- Ba2MnAlS5 (#36): r²SCAN+rVV10 theoretical band gap 0.1 eV